Relaxed structures from a DFT study of hexafluorobutadiene adsorbed on a free monolayer of WS2

They can include metastable forms and reference structures, such as a clean host or a free molecule. Learned potentials proposed many of the starting structures, and made any amorphous part.

A slab (C4F6S32W16), relaxed in r2SCAN+rVV10 with the first atom held:
58
Lattice="12.6823 0 0 -6.3411 10.9832 0 0 0 24" pbc="T T F"
S 1.585 0.915 5
S 4.753 0.916 5
S 7.923 0.914 4.997
S 11.096 0.913 4.996
S -0.001 3.659 4.994
S 3.169 3.66 4.999
S 6.337 3.661 4.998
S 9.508 3.66 4.993
S -1.588 6.409 4.994
S 1.585 6.407 4.996
S 4.755 6.407 5
S 7.924 6.409 4.998
S -3.173 9.154 5
S -0.003 9.155 4.997
S 3.169 9.153 4.998
S 6.34 9.152 5.001
W -0.002 1.83 6.559
W 3.168 1.831 6.563
W 6.339 1.831 6.561
W 9.51 1.829 6.556
W -1.586 4.577 6.553
W 1.583 4.575 6.558
W 4.753 4.577 6.563
W 7.923 4.577 6.557
W -3.173 7.322 6.56
W -0.002 7.323 6.557
W 3.17 7.323 6.559
W 6.34 7.322 6.563
W -4.758 10.068 6.563
W -1.587 10.068 6.562
W 1.583 10.068 6.561
W 4.754 10.068 6.562
S 1.582 0.917 8.125
S 4.754 0.915 8.125
S 7.926 0.916 8.123
S 11.094 0.916 8.123
S -0.006 3.662 8.119
S 3.166 3.663 8.125
S 6.341 3.662 8.124
S 9.51 3.661 8.111
S -1.585 6.405 8.118
S 1.582 6.407 8.116
S 4.753 6.407 8.125
S 7.927 6.405 8.125
S -3.172 9.151 8.125
S -0.002 9.152 8.123
S 3.168 9.152 8.124
S 6.339 9.153 8.125
F 0.33 7.243 11.139
F 10.458 2.787 11.204
C 10.139 4.056 11.278
F 8.841 4.242 11.317
C -0.234 4.968 11.347
C -1.67 5.069 11.327
C 0.643 5.978 11.277
F 1.939 5.791 11.363
F -2.175 6.312 11.387
F 0.268 3.73 11.472

A slab (C4F6S32W16), relaxed in r2SCAN+rVV10 with the first atom held:
58
Lattice="12.6823 0 0 -6.3411 10.9832 0 0 0 24" pbc="T T F"
S 1.585 0.915 5
S 4.755 0.915 4.993
S 7.929 0.915 4.995
S 11.1 0.915 5.001
S 0.002 3.662 5.003
S 3.17 3.663 5
S 6.342 3.665 4.997
S 9.514 3.663 4.999
S -1.584 6.407 5.002
S 1.587 6.407 5.003
S 4.756 6.409 5.003
S 7.926 6.408 5.002
S -3.173 9.151 4.998
S 0.002 9.151 4.997
S 3.173 9.152 5.002
S 6.341 9.153 5.003
W 0.001 1.831 6.564
W 3.171 1.831 6.559
W 6.342 1.831 6.554
W 9.514 1.832 6.559
W -1.584 4.577 6.564
W 1.586 4.577 6.566
W 4.757 4.577 6.563
W 7.928 4.577 6.562
W -3.17 7.323 6.564
W 0.001 7.322 6.563
W 3.171 7.322 6.566
W 6.342 7.322 6.566
W -4.755 10.068 6.563
W -1.586 10.066 6.556
W 1.586 10.069 6.56
W 4.756 10.069 6.565
S 1.588 0.916 8.126
S 4.757 0.912 8.113
S 7.927 0.92 8.116
S 11.096 0.917 8.126
S 0.001 3.661 8.127
S 3.173 3.659 8.126
S 6.343 3.658 8.121
S 9.512 3.66 8.125
S -1.585 6.408 8.127
S 1.585 6.408 8.129
S 4.757 6.405 8.128
S 7.928 6.406 8.126
S -3.168 9.154 8.125
S -0.003 9.156 8.121
S 3.169 9.155 8.127
S 6.342 9.154 8.127
F 8.666 0.037 11.231
C 6.321 0.234 11.239
C 6.195 1.669 11.238
F 3.851 1.864 11.17
C 5.057 2.374 11.214
F 5.04 3.686 11.24
C 1.117 10.511 11.246
F 7.345 2.36 11.277
F 1.134 9.199 11.274
F -1.17 10.525 11.25
